Calculations on a neutral zinc-on-manganese antisite defect in F4 Mn1 Zn1 [Pnc2] (24-atom cell) with r2SCAN (remark: not the ground state) yield a calculated widest gap near the Fermi level of 1.901 eV and a calculated gap between filled and empty levels of 1.901 eV.

With r2SCAN+rVV10, we obtain for the (001) surface of CoGeTe [Pbca] (5.5 Å film) an electron affinity of 5.03 eV.

With vdW-DF3-opt1, we obtain for Cu1 Nb2 Si2 [Immm] (remark: doubtful: it includes the strain energy of another functional's geometry) a formation energy of -0.50 eV/atom.

With r2SCAN, we obtain for Li2 Mg1 N2 Zn1 [R3m] a volume of 9.9 Å³/atom.